Computed values

formula, system, functional, remark, result
hydroxylated m-HfO₂(1̄11) (2.3 terminal OH and 2.3 μ-OH per nm²), "band of the bend of OH bonded to two Hf (the higher in wavenumber of 2 such; one mode per cell) at the reacting site after the step O-H* + SiMe3Cl → O-SiMe3* + HCl, simulation cell of 1.3 nm²", r2SCAN+rVV10, the product may have lower forms, portion of the band attributable to the stated motion 73 %
amorphous SiBCN with 8% H (modelled as Si28B24N54C8H10), "reaction Si-N + H2O → Si-OH + H-N of one molecule with one Si-N bond, at one 1.84 Å bond picked for a low transition state, with the attacked Si bonded to 4 N, and the leaving N to 3 Si at angles of 108° and 129° to the bond, with the molecule beside it, before it reacts", r2SCAN+rVV10, the glass is a bond-switching model, net atomic charge on the attacked Si (Bader) 3.07 e; q_Bader(leaving N) -2.27 e; net Bader charge on the reacting molecule's O -1.29 e; Bader charge of the transferred hydrogen 0.65 e
"tetragonal (P42/nmc) ZrO2 with Al on 12.5% of the cation sites, Si on 6.25% of the cation sites and compensating vacancies on 3.12% of the O sites", "stress-free, one quasi-random Zr26Al4Si2O62 cell", HSE06, not checked against measurements, tr(ε∞)/3 4.41
aqueous cleavage of the Hf-N bond of Hf(NH2)3-NHHf(NH2)3 (a cluster model of a nitrogen-rich nitride of Hf) by F⁻, "pathway other than the lowest located, new ligand first coordinates at the metal center, 3 additional waters treated explicitly, 1 molar etchant", LC-ωPBE-D3(BJ)/SMD//B3LYP-D4, "this method missed its lab check; the metal has fewer neighbors than in many solids, so may react far more easily than its film; the metal may hold too few waters; ωB97M-V's barriers on metals are below measured ones; forms with a further bridge, which can be much lower, were left out", "overall free-energy barrier ΔG‡ (25 °C, largest climb from the reactants or any earlier minimum) 31.9 kJ/mol"